Calculated properties

Formula	Space group	System	Functional	Remark	Result
ZrN	Fm-3m	Cu migration by the vacancy mechanism, on N's site, paired with a vacancy of N	r2SCAN	-	Bader charge of Cu in the lowest-energy configuration -1.66 e; magnetic moment of Cu in the lowest-energy state 0.0 μ_B; defect-induced volume change upon relaxation, lowest-energy state 10.8 Å³; closest Cu-Zr contact in the lowest-energy structure 2.41 angstrom
one Cu atom on free-standing graphene with a Stone-Wales defect	-	at its final position after adsorption	r²SCAN+rVV10	-	atoms-in-molecules (AIM) charge on Cu 0.27 e; Hirshfeld magnetic moment of Cu 0.53 μ_B; M_tot 1 μ_B; nearest-neighbour Cu–C distance 2.03 angstrom
Ru	P63/mmc	Cu substituting for Ru at the I2 intrinsic stacking fault on (0001)	r2SCAN	-	QTAIM charge of Cu in the site adjacent to the fault plane 0.07 e; d_min(Cu–X) at the site nearest the fault plane, X = any neighboring atom 2.674 angstrom; Bader charge of Cu far from the fault 0.07 e; shortest bond length of Cu in the bulk-like region away from the fault 2.65 angstrom; relaxation volume far from the fault -1.2 Å³
interstitial Cu solute atom in organically modified silicate glass (SiCOH) with two methyl groups to every three Si	-	q = +1, mean over supercells	r2SCAN	the glass is a bond-switching model	QTAIM charge of Cu at the start of migration 0.73 e; total magnetization at the starting point of the migration path 0 μ_B; Cu nearest-neighbor distance before migration 1.92 angstrom; E_strain(IS) of the amorphous host, migration 0.56 eV
single Cu atom on unsupported 1H-phase MoS2 monolayer with one substitutional O at an upper-face S site	-	adatom site after deposition from below	r²SCAN+rVV10	-	atoms-in-molecules (AIM) charge on Cu 0.50 e; Hirshfeld magnetic moment of Cu 0.18 μ_B; M_tot 1 μ_B; nearest-neighbour Cu–S distance 2.21 angstrom; nearest-neighbour Cu–Mo distance 2.75 angstrom
clean (111) surface of copper	-	surface Cu atom (bonded to H and 9 Cu, and to Si of the adsorbate; 0.1 Å above the adsorbate-free surface's top heavy atom; one of 2 alike) beside the adsorbed product of the step SiH4 → SiH3* + H*, 1.14 nm⁻² coverage	r²SCAN on r²SCAN+rVV10 geometries	the product may have lower forms	Cu Bader charge (ground state) 0.08 e; final-state partial charge on Cu from Bader analysis, including the charge of the core hole 0.59 e; initial-state Cu 2p3/2 CLS range over like atoms (max − min) 0.10 eV
NiAl	Pm-3m	substitutional copper on the nickel site (CuNi)	r2SCAN	-	partial charge on copper from Bader analysis -1.45 e; magnetic moment on the Cu atom 0.0 μ_B; V_rel 2.0 Å³; shortest Cu-Al interatomic distance 2.51 angstrom; shortest Cu-Ni interatomic distance 2.86 angstrom
Cu_i in amorphous Ti47N33O20	-	relaxed from the largest voids, site-averaged	r2SCAN	a learned potential made the glass	net atomic charge of Cu at its resting site from Bader analysis 0.35 e; volume assigned to copper at rest by Bader partitioning of the charge density 12.6 Å³; magnetic moment of Cu at rest (not at a saddle point) 0.0 μ_B; shortest interatomic distance from Cu after relaxation 1.93 angstrom
TiTaN2	I41/amd	vacancy-mediated copper diffusion, alloy with ordered site occupancy, diffusing atom at a N lattice site, forming a pair with a missing N atom	r2SCAN	-	Bader charge of Cu in the lowest-energy configuration -1.23 e; magnetic moment of Cu in the lowest-energy state 0.0 μ_B; defect-induced volume change upon relaxation, lowest-energy state 7.5 Å³; closest Cu-Ti contact in the lowest-energy structure 2.27 angstrom; closest Cu-Ta contact in the lowest-energy structure 2.35 angstrom
ZrB2	P6/mmm	vacancy-mediated copper diffusion, Zr-site substitutional–vacancy pair, vacancy also on the Zr site	r2SCAN	-	Bader charge of Cu in the lowest-energy configuration 0.35 e; magnetic moment of Cu in the lowest-energy state 0.0 μ_B; defect-induced volume change upon relaxation, lowest-energy state -5.2 Å³; closest Cu-B contact in the lowest-energy structure 2.15 angstrom
Cu_i in amorphous La2Hf2O7	-	in the 0 charge state, mean over the most stable site of each cell	r2SCAN	a learned potential made the glass; charge or spin leaves the guest in some cells	atoms-in-molecules (AIM) charge on Cu 0.38 e; M_tot 1 μ_B
single Cu atom on suspended single-layer InSe with one V_Se in the top face	-	where the adatom comes to rest after approaching the upper face	r²SCAN+rVV10	-	atoms-in-molecules (AIM) charge on Cu 0.08 e; Hirshfeld magnetic moment of Cu 0.07 μ_B; M_tot 1 μ_B; nearest-neighbour Cu–Se distance 2.35 angstrom; nearest-neighbour Cu–In distance 2.52 angstrom
Cu-for-Zr substitution in amorphous Zr61Ni39	-	average over sites	r2SCAN	a learned potential made the glass	atoms-in-molecules (AIM) charge on Cu -0.48 e; V_Bader(Cu) 16.3 Å³; local magnetic moment of Cu 0.0 μ_B; distance between Cu and the closest atom 2.50 angstrom
Cu_i in amorphous In2O3	-	q = +2, mean over supercells	r2SCAN	a learned potential made the glass	QTAIM charge of Cu at the start of migration 1.10 e; total magnetization at the starting point of the migration path 1 μ_B; Cu nearest-neighbor distance before migration 1.92 angstrom; E_strain(IS) of the amorphous host, migration 2.84 eV
Cu_i in amorphous GeS2	-	in the +1 charge state, mean over the most stable site of each cell	r2SCAN	a learned potential made the glass; the guest binds to a flaw of the glass in some cells	atoms-in-molecules (AIM) charge on Cu 0.55 e; M_tot 0 μ_B
Ta	Im-3m	interstitial copper atom (Cu(i))	r2SCAN	-	partial charge on copper from Bader analysis -1.14 e; magnetic moment on the Cu atom 0.0 μ_B; V_rel 18.7 Å³; shortest Cu-Ta interatomic distance 2.25 angstrom
Nb2N	P-31m	migration of the copper interstitial	r2SCAN	-	Bader charge of Cu in the lowest-energy configuration -0.84 e; magnetic moment of Cu in the lowest-energy state 0.0 μ_B; defect-induced volume change upon relaxation, lowest-energy state 10.9 Å³; closest Cu-Nb contact in the lowest-energy structure 2.36 angstrom; closest Cu-N contact in the lowest-energy structure 2.57 angstrom
TiN	Fm-3m	migration of the copper interstitial	r2SCAN	-	Bader charge of Cu in the lowest-energy configuration 0.48 e; magnetic moment of Cu in the lowest-energy state 0.0 μ_B; defect-induced volume change upon relaxation, lowest-energy state 16.9 Å³; closest Cu-N contact in the lowest-energy structure 1.92 angstrom; closest Cu-Ti contact in the lowest-energy structure 2.19 angstrom
an extra Cu atom in amorphous ZrB2	-	relaxed from the largest voids, mean over sites	r2SCAN	a learned potential made the glass	electrons lost by Cu at the lowest-barrier hop's transition state (Bader analysis) -0.39 e; volume assigned to copper by Bader partitioning at the transition state of the lowest-activation-energy hop 14.0 Å³; μ(Cu) at the saddle point, lowest-barrier hop 0.0 μ_B; d_min(Cu–X), X = any atom, at the lowest-energy-barrier saddle point 1.97 angstrom
Ti2AlN	P63/mmc	Cu on N's site	r2SCAN	-	partial charge on copper from Bader analysis -1.48 e; magnetic moment on the Cu atom 0.0 μ_B; V_rel 16.9 Å³; shortest Cu-Ti interatomic distance 2.29 angstrom
WC	P-6m2	vacancy-mediated copper diffusion, C-site substitutional–vacancy pair, vacancy also on the C site	r2SCAN	-	Bader charge on Cu at the saddle point -0.60 e; magnetic moment of Cu at the transition state 0.0 μ_B; relaxation volume at the saddle point 9.8 Å³; d_min(Cu-W) at the TS 2.29 angstrom; d_min(Cu-C) at the TS 2.86 angstrom
Nb	Im-3m	migration of the copper interstitial	r2SCAN	-	Bader charge of Cu in the lowest-energy configuration -1.10 e; magnetic moment of Cu in the lowest-energy state 0.0 μ_B; defect-induced volume change upon relaxation, lowest-energy state 19.3 Å³; closest Cu-Nb contact in the lowest-energy structure 2.27 angstrom
Nb4N3	I4/mmm	Cu migration by the interstitial mechanism	r2SCAN	-	Bader charge of Cu in the lowest-energy configuration -1.06 e; magnetic moment of Cu in the lowest-energy state 0.0 μ_B; defect-induced volume change upon relaxation, lowest-energy state 11.0 Å³; closest Cu-Nb contact in the lowest-energy structure 2.32 angstrom
Ta2N	P-31m	Cu migration by the vacancy mechanism, on Ta's site, paired with a vacancy of Ta	r2SCAN	-	Bader charge of Cu in the lowest-energy configuration 0.01 e; magnetic moment of Cu in the lowest-energy state 0.0 μ_B; defect-induced volume change upon relaxation, lowest-energy state -6.2 Å³; closest Cu-N contact in the lowest-energy structure 2.19 angstrom; closest Cu-Ta contact in the lowest-energy structure 2.78 angstrom
Cu_i in amorphous Hf2Si2O5N2	-	in the +1 charge state, mean over the most stable site of each cell	r2SCAN	a learned potential made the glass	atoms-in-molecules (AIM) charge on Cu 0.60 e; M_tot 0 μ_B
extra Cu atom in borophosphosilicate glass with 3 B and 2 P per 14 Si	-	in the 0 charge state, mean over the most stable site of each cell	r2SCAN	the glass is a bond-switching model	atoms-in-molecules (AIM) charge on Cu 0.85 e; M_tot 1 μ_B
Cu_i in amorphous Zr2Al2O7	-	in the 0 charge state, mean over the most stable site of each cell	r2SCAN	a learned potential made the glass; charge or spin leaves the guest in some cells	atoms-in-molecules (AIM) charge on Cu 0.52 e; M_tot 1 μ_B
Cu_i in amorphous La2Si2O7	-	q = +1, mean over supercells	r2SCAN	a learned potential made the glass	QTAIM charge of Cu at the start of migration 0.62 e; total magnetization at the starting point of the migration path 0 μ_B; Cu nearest-neighbor distance before migration 1.82 angstrom; E_strain(IS) of the amorphous host, migration 0.73 eV
Cu_i in amorphous TaB2	-	relaxed from the largest voids, site-averaged	r2SCAN	a learned potential made the glass	net atomic charge of Cu at its resting site from Bader analysis 0.01 e; volume assigned to copper at rest by Bader partitioning of the charge density 10.5 Å³; magnetic moment of Cu at rest (not at a saddle point) 0.0 μ_B; shortest interatomic distance from Cu after relaxation 2.04 angstrom
RuAl	Pm-3m	vacancy-mediated copper diffusion, Ru-site substitutional–vacancy pair, vacancy also on the Ru site	r2SCAN	-	Bader charge on Cu at the saddle point -0.68 e; magnetic moment of Cu at the transition state 0.0 μ_B; relaxation volume at the saddle point 1.6 Å³; d_min(Cu-Al) at the TS 2.63 angstrom; d_min(Cu-Ru) at the TS 2.86 angstrom
Mo	Im-3m	Cu on Mo's site at the top of the slip by 1/2[1-11] on (110)	r2SCAN	-	QTAIM charge of Cu in the site adjacent to the fault plane -0.42 e; d_min(Cu–X) at the site nearest the fault plane, X = any neighboring atom 2.673 angstrom; Bader charge of Cu far from the fault -0.36 e; shortest bond length of Cu in the bulk-like region away from the fault 2.747 angstrom; relaxation volume far from the fault -3.1 Å³
GaAs	F-43m	Cu_i at a (110) anti-phase boundary (APB), after shear displacement parallel to the boundary plane, starting from the ideal structure, defect charge q = +1	r²SCAN (VASP)	-	Bader charge on Cu at the most stable fault site 0.2 e; distance from Cu to its nearest As neighbour at the most energetically favourable site in the fault 2.406 angstrom; Bader charge of Cu far from the fault 0.3 e; shortest Cu–As bond length far from the fault 2.492 angstrom